DFT results

## Ga2BiP (I-42d), start: HSE06
G0W0@HSE06 results
minimum direct energy gap E_g from HSE06-based G₀W₀: 0.65 eV
difference between the lowest direct and fundamental band gaps (E_dir − E_g) from G₀W₀ on top of HSE06: 0.00 eV

## orthorhombic distrontium germanide, start: HSE06
G0W0@HSE06 results
minimum direct energy gap E_g from HSE06-based G₀W₀: 1.04 eV
difference between the lowest direct and fundamental band gaps (E_dir − E_g) from G₀W₀ on top of HSE06: 0.00 eV